Computed values

(101) face of alpha-cristobalite SiO$_2$ carrying 4.9 hydroxyls per square nanometre as single silanols, Cl atom (in Cl3Zr; bonded to Zr; accepting an H bond from O; one of 3 alike) of the adsorbed product of the step O-SiMe3* + ZrCl4 → O-ZrCl3* + SiMe3Cl (earlier: SiMe3(NMe2) binds at O-H and loses NMe2 as HNMe2), 0.61 nm⁻² coverage by r2SCAN on r2SCAN+rVV10 geometries (remark: the product may have lower forms) → Bader charge of Cl (ground state) -0.64 e, Bader charge of Cl (with the core hole, counting its charge) 0.08 e, adsorbate's gain of Bader electrons with the core hole (which overstates the charge transfer) 0.16, range of the initial-state Cl 2p3/2 shifts over the like atoms (highest less lowest) 0.34 eV
bare Mo(110), Cl atom (bonded to 3 Mo of the surface; one of 2 alike) of reacted BCl3 (split into BCl (on Mo) and 2 × Cl (on Mo)), coverage 0.89 per nm² by r2SCAN on r2SCAN+rVV10 geometries (remark: other products may be lower) → Bader charge of Cl (ground state) -0.62 e, Bader charge of Cl (with the core hole, counting its charge) -0.10 e, adsorbate's gain of Bader electrons with the core hole (which overstates the charge transfer) 0.55, range of the initial-state Cl 2p3/2 shifts over the like atoms (highest less lowest) 0.08 eV
Si(100)-(2×1), with one H on each dimer atom, Cl atom (in Cl3Ga; bonded to Ga; one of 2 alike) of reacted GaCl3 (inserted into a surface Si-Si bond), coverage 0.85 per nm² by r2SCAN on r2SCAN+rVV10 geometries (remark: other products may be lower) → Bader charge of Cl (ground state) -0.58 e, Bader charge of Cl (with the core hole, counting its charge) 0.10 e, adsorbate's gain of Bader electrons with the core hole (which overstates the charge transfer) 0.38
0.25 ML O(hcp)/Ru(0001)-(2×2), Cl atom (bonded to 3 Ru of the surface) of reacted MoOCl4 (split into Cl3MoO (on O and Ru) and Cl (on Ru)), 0.99 nm⁻² coverage by r2SCAN on r2SCAN+rVV10 geometries (remark: other products may be lower) → Bader charge of Cl (ground state) -0.39 e, Bader charge of Cl (with the core hole, counting its charge) 0.02 e, adsorbate's gain of Bader electrons with the core hole (which overstates the charge transfer) 0.66